Computed values

In the lab, Mo2C (phase not stated) shows a formation enthalpy of -10.9 kcal/mol (298 K).
Q: What does r²SCAN+SOC give for dimolybdenum carbide [P-3m1]?
A: The formation energy from the elements is -0.10 eV/atom.

As measured, Ni3Sn (MgCd3 type, P63/mmc) has a formation enthalpy of -24.6 kcal/mol (298 K).
Task: estimate the WC result for L12 Ni3Sn (remark: doubtful: it includes the strain energy of another functional's geometry).
Answer: formation energy from the elements -0.16 eV/atom

Q: What does BEEF-vdW give for Co2PtTi [P4/mmm]?
A: The formation energy from the elements is -0.48 eV/atom.

Task: estimate the PBEsol result for Al4FeMn [P4/mmm].
Answer: formation energy from the elements -0.31 eV/atom

Q: What does MACE-MPA-0 (machine-learned potential) give for Ba2MgS2Se2Sr [Pm] ((1,1) superlattice)?
A: The formation energy from the elements is -1.79 eV/atom.

Task: estimate the PBEsol result for NbNi2 [Fd-3m].
Answer: formation energy from the elements -0.21 eV/atom

Task: estimate the HSE06 result for Ge2HfZrO6 [Pc] (2 + 2 superlattice).
Answer: formation energy from the elements -2.58 eV/atom

Q: What does HSE06 give for Al2CoFeIr2Mn2 [P-4m2] (remark: doubtful: the cell's symmetry or starting geometry may have kept it from a lower structure)?
A: The formation energy from the elements is -0.56 eV/atom.